Simulation summary

non-crystalline In–Ga–Zn oxide with [In]:[Ga]:[Zn] = 2:3:1, O atom (neighbours Ga at 1.87 Å (which has 4 O), Ga at 1.91 Å (3 O), In at 2.24 Å (6 O); 5.46 Å from the defect) at an O vacancy holding one H (charge 0; as H on metal; the missing O was bonded to 1 In, 2 Ga and 1 Zn; nearest metals Ga at 1.8 Å, Ga at 2.2 Å, In at 2.4 Å, Zn at 2.9 Å and Ga at 3.6 Å); r2SCAN (remark: a learned potential made the glass; it may ionize in a larger cell; this form is never the stable one in HSE06); site-projected s spin magnetisation (PAW sphere) 0.009 electrons; np↑ − np↓ within the atomic PAW sphere 0.037 electrons
amorphous InGaZnO4 of low density (5.53 g/cm³), In atom (neighbours O at 2.08, 2.13, 2.13, 2.22 and 2.39 Å; nearest metal Zn at 3.13 Å; 2.81 Å from the defect) at an O vacancy with one H 3.2 Å away (charge 0; as H on metal; the missing O was bonded to 3 In and 1 Ga; the metals nearest to the vacant site are In at 1.9 Å, Zn at 2.1 Å, In at 2.3 Å, Ga at 3.0 Å and Ga at 3.5 Å); LAK on r2SCAN geometries (remark: a learned potential made the glass; this form is never the stable one in HSE06); site-projected s spin magnetisation (PAW sphere) 0.010 electrons; np↑ − np↓ within the atomic PAW sphere 0.006 electrons; d contribution to the atomic spin moment inside the PAW sphere 0.001 electrons
non-crystalline Ga2O3, H atom (neighbours Ga at 1.66 Å (which has 4 O), Ga at 2.15 Å (4 O); nearest O at 2.47 and 2.52 Å) at an O vacancy holding one H (charge 0; as H on metal; the missing O was bonded to 3 Ga; nearest metals Ga at 2.0 Å, Ga at 2.1 Å, Ga at 2.1 Å, Ga at 3.0 Å and Ga at 3.2 Å); HSE06 on r2SCAN geometries (remark: a learned potential made the glass; this form is never the stable one in HSE06); site-projected s spin magnetisation (PAW sphere) 0.001 electrons
a-GaZnO (Ga:Zn = 1:2), O atom (neighbours Ga at 1.90 Å (which has 4 O), Zn at 2.04 Å (4 O), Ga at 2.08 Å (5 O), Zn at 2.09 Å (3 O); 2.98 Å from the defect) at an O vacancy holding one H (charge 0; as H on metal; the missing O was bonded to 4 Zn; nearest metals Zn at 1.5 Å, Zn at 1.6 Å, Zn at 1.8 Å, Zn at 2.4 Å and Zn at 3.5 Å); HSE06 on r2SCAN geometries (remark: a learned potential made the glass; this form is never the stable one in HSE06); site-projected s spin magnetisation (PAW sphere) 0.006 electrons; np↑ − np↓ within the atomic PAW sphere 0.043 electrons
a-GaZnO (Ga:Zn = 1:1), O atom (neighbours Ga at 1.84 Å (which has 4 O), Ga at 1.86 Å (5 O), Zn at 1.95 Å (3 O); 3.84 Å from the defect) at an O vacancy holding one H (charge 0; as H on metal; the missing O was bonded to 1 Ga and 2 Zn; nearest metals Ga at 1.7 Å, Zn at 2.0 Å, Zn at 2.1 Å, Ga at 2.9 Å and Zn at 3.3 Å); r2SCAN (remark: a learned potential made the glass; it may ionize in a larger cell; this form is never the stable one in HSE06); site-projected s spin magnetisation (PAW sphere) 0.005 electrons; np↑ − np↓ within the atomic PAW sphere 0.031 electrons
a-GaZnO (Ga:Zn = 5:1), Ga atom (neighbours O at 1.90, 1.91, 1.95, 1.96 and 1.98 Å; nearest metal Ga at 2.81 Å; 2.91 Å from the defect) at an O vacancy holding one H (charge 0; as H on metal; the missing O was bonded to 3 Ga; nearest metals Ga at 1.5 Å, Ga at 2.9 Å, Ga at 3.1 Å, Ga at 3.2 Å and Ga at 3.3 Å); r2SCAN (remark: a learned potential made the glass; this form is never the stable one in HSE06); site-projected s spin magnetisation (PAW sphere) 0.005 electrons; np↑ − np↓ within the atomic PAW sphere 0.005 electrons; d contribution to the atomic spin moment inside the PAW sphere 0.001 electrons
non-crystalline In–Ga–Zn oxide with [In]:[Ga]:[Zn] = 2:1:1, Ga atom (neighbours O at 1.80, 1.90 and 1.98 Å; nearest metal In at 2.99 Å; 1.69 Å from the defect) with the most spin in its sphere at an O vacancy with one H 3.4 Å away (charge 0; as H on metal; the missing O was bonded to 3 In and 1 Zn; the metals nearest to the vacant site are Ga at 1.7 Å, In at 1.8 Å, In at 2.3 Å, Zn at 2.9 Å and In at 3.6 Å); r2SCAN (remark: a learned potential made the glass; this form is never the stable one in HSE06); site-projected s spin magnetisation (PAW sphere) 0.120 electrons; np↑ − np↓ within the atomic PAW sphere 0.106 electrons; d contribution to the atomic spin moment inside the PAW sphere 0.002 electrons
a-GaZnO (Ga:Zn = 2:1), H atom (neighbours Ga at 1.58 Å (which has 3 O); nearest O at 2.79 and 2.84 Å) at an O vacancy holding one H (charge 0; as H on metal; the missing O was bonded to 3 Ga; nearest metals Ga at 2.2 Å, Ga at 2.3 Å, Ga at 2.4 Å, Ga at 2.7 Å and Zn at 3.0 Å); LAK on r2SCAN geometries (remark: a learned potential made the glass; this form is never the stable one in HSE06); site-projected s spin magnetisation (PAW sphere) 0.010 electrons
a-InGaO (In:Ga = 1:2), O atom (neighbours Ga at 1.91 Å (which has 4 O), Ga at 1.96 Å (5 O), In at 2.15 Å (4 O); 5.92 Å from the defect) at an O vacancy holding one H (charge 0; as H on metal; the missing O was bonded to 3 Ga; nearest metals Ga at 1.6 Å, Ga at 2.2 Å, Ga at 2.6 Å, Ga at 2.8 Å and Ga at 3.1 Å); LAK on r2SCAN geometries (remark: a learned potential made the glass; this form is never the stable one in HSE06); site-projected s spin magnetisation (PAW sphere) 0.006 electrons; np↑ − np↓ within the atomic PAW sphere 0.071 electrons